Formula  Symmetry  System  Method  Remark  Result
SrCu2O3  Cmmm  Li substituting for Cu, 1 in 12  PBEsol+DMFT  -  largest lasting moment of a d shell in the paramagnet 0.704 μB; largest instantaneous moment of a d shell 0.915 μB
Zr2TiMnS6  R3, rhombohedral  Co substitutional on Mn, 1 out of 4  PBEsol+DMFT  -  largest lasting moment of a d shell in the paramagnet 4.043 μB; largest instantaneous moment of a d shell 4.139 μB
rutile VO2  P42/mnm  -  PBEsol+DMFT  -  largest lasting moment of a d shell in the paramagnet 0.648 μB; largest instantaneous moment of a d shell 1.573 μB
TiRh2Al3  -  (110) thin film, thickness ≈ 8 Å, indices referred to the ordered cell, Ru substituted for the outermost Al  PBEsol+DMFT  -  largest lasting moment of a d shell in the paramagnet 0.864 μB; largest instantaneous moment of a d shell 1.820 μB; mass enhancement of the quasiparticles 1.419
(110)-oriented Co5CuGa4 surface  P4/mmm, tetragonal  4.0 Å slab  PBEsol+DMFT  -  largest lasting moment of a d shell in the paramagnet 1.061 μB; largest instantaneous moment of a d shell 1.640 μB; mass enhancement of the quasiparticles 2.651
NiCr2Te4  I4_1/amd, tetragonal  -  PBEsol+DMFT  -  largest lasting moment of a d shell in the paramagnet 3.194 μB; largest instantaneous moment of a d shell 3.439 μB
Co3CuO  Pm-3m, cubic  -  PBEsol+DMFT  -  largest lasting moment of a d shell in the paramagnet 1.112 μB; largest instantaneous moment of a d shell 1.630 μB; mass enhancement of the quasiparticles 4.225
AlB2-type CrB2  P6/mmm  -  PBEsol+DMFT  -  largest lasting moment of a d shell in the paramagnet 1.045 μB; largest instantaneous moment of a d shell 2.144 μB
(100)-oriented IrCo2Pt surface  P4/nmm, tetragonal  3.7 Å slab  PBEsol+DMFT  -  largest lasting moment of a d shell in the paramagnet 1.418 μB; largest instantaneous moment of a d shell 1.836 μB; mass enhancement of the quasiparticles 2.716
Ti3TaIn2  P-3m1, trigonal  -  PBEsol+DMFT  -  largest lasting moment of a d shell in the paramagnet 0.208 μB; largest instantaneous moment of a d shell 1.669 μB; mass enhancement of the quasiparticles 1.193
(100)-oriented Fe3Co2Pt4 surface  C2/m, monoclinic  7.9 Å slab  PBEsol+DMFT  -  largest lasting moment of a d shell in the paramagnet 2.846 μB; largest instantaneous moment of a d shell 2.980 μB
(11-20)-oriented LiNbO2 surface  R3m, rhombohedral  5.8 Å slab  PBEsol+DMFT  -  largest lasting moment of a d shell in the paramagnet 0.047 μB; largest instantaneous moment of a d shell 1.512 μB
MnPt3Cu  Cmcm  (001) surface, 3.9 Å film  PBEsol+DMFT  not the ground state  largest lasting moment of a d shell in the paramagnet 4.286 μB; largest instantaneous moment of a d shell 4.347 μB
(110)-oriented L21 MnPd2In surface  -  6.7 Å slab  PBEsol+DMFT  -  largest lasting moment of a d shell in the paramagnet 4.094 μB; largest instantaneous moment of a d shell 4.169 μB
MnIn2S2Se2  Cm, monoclinic  -  PBEsol+DMFT  -  largest lasting moment of a d shell in the paramagnet 4.349 μB; largest instantaneous moment of a d shell 4.409 μB
Zr2FePt9  P4/mmm, tetragonal  neutral antisite Fe on the Pt sublattice (site 1 of 4), supercell of 24 atoms  PBEsol+DMFT  not the ground state  largest lasting moment of a d shell in the paramagnet 3.025 μB; largest instantaneous moment of a d shell 3.136 μB